r2SCAN ΔSCF on r2SCAN+rVV10 geometries run on clean (100) surface of TiN, Ti atom (in Cl2Ti; bonded to 2 Cl, and to N of the surface) of the adsorbed product of the step TiCl3* → TiCl2* + Cl* (earlier: TiCl4 dissociates at its bond to Cl), adsorption density 0.86 nm⁻² (remark: its lab check passed, but had no case like this; its calibration, in a metal, may not carry over; the product may have lower forms; less sure for a transition metal in a compound) finished: Ti 2p3/2 BE (vs. E_F, one-point calibration to experiment) = 454.24 eV
PBEsol ΔSCF on r2SCAN geometries run on Ti₃AlC(001)/m-HfO₂(001)/Ti₃AlC(001) MIM structure, Ti atom (bonded to 2 C at 2.19 to 2.21 Å, 3 Al at 2.64 to 2.93 Å and 1 Hf at 3.23 Å; bonded to the added C; in the electrode's outer plane) at C on O's site (1.5 Å outside the electrode's outer plane) in a stack (remark: atoms' shifts narrowly missed their lab check; one small model of the interface; atoms move off their sites; the stack's own moments are left out) finished: Fermi-level-referenced Ti 2p3/2 binding energy (calibrated with one measured line) = 454.78 eV, Ti 2p core-level shift (CLS) referenced to the mean binding energy within the electrode in the absence of the defect = 0.19 eV, initial-state (IS) core-level shift ΔE_IS of Ti 2p, with the mean binding energy inside the electrode of the defect-free system taken as zero = 0.23 eV, final-state (FS) part of the titanium 2p photoemission shift from the average line inside the electrode before the defect is introduced = -0.04 eV